First-principles data

[DFT (r2SCAN)] ZrGe (zirconium germanide) (Cmcm), biaxial ε∥ = -1.5%, (001) plane: first-shell Zr bond distance (max.) = 2.969 Å, strain perpendicular to the (001) plane = 1.355 %
[DFT (r2SCAN)] intermetallic ZrCoZn (Cmcm), uniaxial strain ε = -1.6% along [001]: first-shell Zr bond distance (max.) = 3.300 Å, average transverse strain = 0.526 %
[DFT (r2SCAN)] Cu₂ZrTe₃ (copper zirconium telluride) (C2/m), 6 GPa: first-shell Zr bond distance (max.) = 2.997 Å, volume strain εV = -10.06 %
[r²SCAN+D3(BJ)] ZrS₃ (zirconium sulfide) (P2₁/m), biaxial ε∥ = -3.6%, (001) plane: first-shell Zr bond distance (max.) = 2.649 Å, strain perpendicular to the (001) plane = 2.058 %
[r²SCAN+D3(BJ)] ZrSe₂I₂ (C2/m), biaxial ε∥ = +2%, (001) plane: first-shell Zr bond distance (max.) = 3.079 Å, strain perpendicular to the (001) plane = -0.974 %
[DFT (r2SCAN)] MgZr₃N (magnesium zirconium nitride) (Pmmm), 8 GPa: first-shell Zr bond distance (max.) = 2.224 Å, volume strain εV = -6.660 %
[r²SCAN+D3(BJ)] ZrSe₅ (zirconium selenide) (Cmcm), uniaxial strain ε = -1.6% along [001]: first-shell Zr bond distance (max.) = 2.746 Å, average transverse strain = 0.282 %
[DFT (r2SCAN)] intermetallic HfZrCoNi (Amm2), biaxial ε∥ = +2%, (001) plane: first-shell Zr bond distance (max.) = 2.694 Å, strain perpendicular to the (001) plane = -2.790 %
[DFT (r2SCAN)] intermetallic CuZr₂ (C2/m), 7.5 GPa: first-shell Zr bond distance (max.) = 3.248 Å, volume strain εV = -6.026 %
[DFT (r2SCAN)] ZrGeO₄ (Cmmm), biaxial ε∥ = -3%, (001) plane: first-shell Zr bond distance (max.) = 2.061 Å, strain perpendicular to the (001) plane = 2.284 %
[DFT (r2SCAN)] Ir6Zn3ZrAl2 (Immm): first-shell Zr bond distance (max.) = 3.056 Å
[hybrid DFT (HSE06)] Zr₂TaNbO₈F₂ (P2), biaxial ε∥ = +0.75%, (001) plane: first-shell Zr bond distance (max.) = 2.390 Å, strain perpendicular to the (001) plane = -0.561 %
[HSE06+D3] ZrSe₂Br₂ (C2/m), biaxial ε∥ = -2.4%, (001) plane: first-shell Zr bond distance (max.) = 2.790 Å
[DFT-PBEsol] Pb2HfZrO6 (P1), at 1.5 GPa: first-shell Zr bond distance (max.) = 2.221 Å, volume strain εV = -1.367 %
[DFT (r2SCAN)] Ba2YZrO6 (C2/m), +2.4% biaxial strain in the (001) plane: first-shell Zr bond distance (max.) = 2.111 Å, strain perpendicular to the (001) plane = -1.955 %
[DFT (r2SCAN)] intermetallic Zr₄RuCu (Cmmm), biaxial ε∥ = -1%, (100) plane: first-shell Zr bond distance (max.) = 3.271 Å, strain perpendicular to the (100) plane = 1.021 %